{"formula": "In2GaSb3(100) slab", "sg": "I-4m2", "case": "6.9 Å film", "xc": "DFT-PBE", "mean nearest-neighbor separation [Å]": 2.783, "film thickness t from the outermost nuclear positions [Å]": 5.238, "shortest interatomic contact [Å]": 2.692}
{"formula": "HfTaTe4", "sg": "P2/m", "case": "iodine atom occupying a tellurium lattice site (next to 2 Hf and 1 Ta), 1 in 16", "xc": "DFT (LDA)", "remark": "doubtful: the cells may differ in a second way, such as a distortion that only some of them made, so their differences needn't come from the stated change", "D(E) averaged from about 0.4 eV below to about 0.4 eV above EF [states/eV per atom]": 0.450}
{"formula": "ScInSi2O7", "sg": "C2", "case": "neutral Si interstitial, 33-atom cell, from the pure elements", "xc": "DFT (LDA)", "remark": "doubtful: it includes the strain energy of another functional's geometry", "defect formation energy [eV]": 2.8}
{"formula": "SnBiSbSe4", "sg": "R3m", "case": "two-dimensional crystal, 1 layer", "xc": "rVV10", "remark": "doubtful", "CBM depth below vacuum [eV]": 5.1}
{"formula": "Sc3AlN4", "sg": "R-3m", "case": "cadmium atom occupying an aluminum lattice site, 1 in 4", "xc": "DFT-PBEsol", "remark": "doubtful", "net magnetic moment of the simulation cell (spin only) [μ_B]": 0.001, "largest atomic spin magnetic moment [μ_B]": 0.000}
{"formula": "SrPbSi2O6", "sg": "P4/mmm", "xc": "DFT-PBE", "electron effective mass m* [m_e]": 0.33}
{"formula": "Sb4SeTe5", "sg": "Cm", "case": "(010) surface, 8.5 Å film", "xc": "DFT-PBEsol", "mean nearest-neighbor separation [Å]": 2.754, "film thickness t from the outermost nuclear positions [Å]": 8.481, "shortest interatomic contact [Å]": 2.570}
{"formula": "Hf2TiCN2", "sg": "P-3m1", "xc": "PET-OMat-S (machine-learned potential)", "enthalpy of formation [eV/atom]": -1.5}
{"formula": "InGaP2", "sg": "P3m1", "case": "neutral gallium vacancy (site 2 of 3), 36-atom cell, from the pure elements", "xc": "DFT-PBE", "remark": "doubtful", "defect formation energy [eV]": 4.2}
{"formula": "SnGeO4(010) slab", "sg": "P21/c", "case": "4.7 Å film", "xc": "DFT-PBEsol", "IP [eV]": 8.1}
{"formula": "Au3Cu", "case": "(111)-oriented slab, about 9 Å thick, with Hg for the outermost Au", "xc": "optB86b-vdW", "remark": "doubtful", "D(E) averaged from about 0.2 eV below to about 0.2 eV above EF [states/eV per atom]": 0.244}
{"formula": "VCo2NiSi2", "sg": "P21/m", "xc": "MACE-MPA-0 (machine-learned potential)", "remark": "without LO-TO splitting", "ω_max(Γ) [1/cm]": 388}